When the (010) surface of MnB4 (manganese tetraboride) (Pnnm) (film thickness 8.0 Å) is calculated with HSE, the calculated bandgap is 0.0 eV.

We ran HSE on FrNaTe (P4/nmm) and found that its calculated bandgap is 2.4 eV.

When the (101) surface of La4Sc (I4/mmm) (film thickness 10.7 Å) is calculated with HSE, the calculated bandgap is 0.0 eV.

When the (111) surface of Pd6Zn2B (Fm-3m) (film thickness 4.6 Å) is calculated with HSE, the calculated bandgap is 0.0 eV.

We ran HSE on the (001) surface of YGaF6 (Fm-3m) (16.2 Å film) and found that its calculated bandgap is 7.3 eV.

When a (11-20) film of LaRhGe (~8 Å thick, indexed on the ordered crystal's axes, outermost Ge replaced by Si) is calculated with HSE, the calculated bandgap is 0.0 eV.

We ran M08-SO on YTaO4 (yttrium orthotantalate) (I4_1/amd) and found that its calculated bandgap is 8.5 eV. In experiments on YTaO4 (phase not stated), the optical gap is 5.0 eV (luminescence excitation spectrum).

When Heusler TiCo2Al (Fm-3m) is calculated with AM05, the calculated bandgap is 0.0 eV.

When Nb2Al3Pt3 (Pmmn) is calculated with HSE, the calculated bandgap is 0.0 eV.

We ran GGA-PBEsol on the (110) surface of TiTaIr2 (P4/mmm) (film thickness 4.1 Å) and found that its calculated bandgap is 0.0 eV.

We ran HSEsol on the (110) surface of La3RhSe2 (I4/mmm) (film thickness 12.1 Å) and found that its calculated bandgap is 0.0 eV.

We ran DFT-LDA on a (0001) film of Ni2AgIn2 (about 10 Å thick (on the ordered crystal's own axes), with Pd for the outermost In) and found that its calculated bandgap is 0.0 eV.